Crystal, Symmetry, Method, Result, observed
lithium copper silicide LiCu2Si, No. 225, DFT (r2SCAN), mass density 5.81 g/cm3; ΔE vs. competing phases 10 meV/atom; cohesive energy per atom 3.72 eV per atom; DOS at the Fermi level 0.22 per eV per atom, -
Cu2FeGeS4, No. 31, DFT (r2SCAN), mass density 4.31 g/cm3; ΔE vs. competing phases 9 meV/atom; cohesive energy per atom 3.98 eV per atom, "Cu2FeGeS4 (tetragonal, I-42m): density 4.26 g/cm³ (X-ray density)"
indium aluminum fluoride InAl2F9, No. 165, DFT (r2SCAN), mass density 3.98 g/cm3; ΔE vs. competing phases 11 meV/atom; cohesive energy per atom 4.96 eV per atom, -
Y2ZrN2, Immm, DFT (r2SCAN), mass density 5.88 g/cm3; ΔE vs. competing phases 128 meV/atom; cohesive energy per atom 6.17 eV per atom; DOS at the Fermi level 0.60 per eV per atom, -
molybdenum aluminum silicide MoAlSi, No. 107, DFT (r2SCAN), mass density 5.86 g/cm3; ΔE vs. competing phases 108 meV/atom; cohesive energy per atom 4.94 eV per atom; DOS at the Fermi level 0.68 per eV per atom, -
calcium cadmium selenide CaCdSe2, No. 31, r²SCAN+rVV10, mass density 4.10 g/cm3; ΔE vs. competing phases 193 meV/atom; cohesive energy per atom 3.58 eV per atom, -
intermetallic La2Ga2Pb3, No. 12, DFT (r2SCAN), mass density 8.52 g/cm3; ΔE vs. competing phases 155 meV/atom; cohesive energy per atom 3.65 eV per atom; DOS at the Fermi level 0.55 per eV per atom, -
barium thorium selenide Ba3ThSe7, No. 44, r²SCAN+rVV10, mass density 5.73 g/cm3; ΔE vs. competing phases -8 meV/atom; cohesive energy per atom 4.82 eV per atom, -
CsPN2, No. 64, DFT (r2SCAN), mass density 4.38 g/cm3; ΔE vs. competing phases 27 meV/atom; cohesive energy per atom 4.07 eV per atom, -
TbNbRu2, Fm-3m, DFT (r2SCAN), mass density 10.85 g/cm3; ΔE vs. competing phases 68 meV/atom; DOS at the Fermi level 0.19 per eV per atom, -
Ag2CdGeSe4, No. 33, DFT (r2SCAN), mass density 5.62 g/cm3; ΔE vs. competing phases -4 meV/atom; cohesive energy per atom 2.98 eV per atom, -
CsLiHgTe2, I-4m2, r²SCAN+rVV10, mass density 5.97 g/cm3; ΔE vs. competing phases -48 meV/atom; cohesive energy per atom 2.55 eV per atom, -
calcium ruthenium copper germanide Ca2Ru3CuGe4, No. 115, DFT (r2SCAN), mass density 6.85 g/cm3; ΔE vs. competing phases 40 meV/atom; cohesive energy per atom 4.73 eV per atom; DOS at the Fermi level 0.56 per eV per atom, -
calcium cobalt rhodium silicide CaCoRhSi2, No. 119, DFT (r2SCAN), mass density 5.45 g/cm3; ΔE vs. competing phases 21 meV/atom; cohesive energy per atom 5.08 eV per atom; DOS at the Fermi level 0.31 per eV per atom, -
La2PbGe2, Cmmm, r²SCAN+rVV10, mass density 7.77 g/cm3; ΔE vs. competing phases 36 meV/atom; cohesive energy per atom 4.78 eV per atom; DOS at the Fermi level 0.57 per eV per atom, -
InGeCl3, R3c, DFT (r2SCAN), mass density 3.14 g/cm3; ΔE vs. competing phases 189 meV/atom; cohesive energy per atom 2.97 eV per atom, -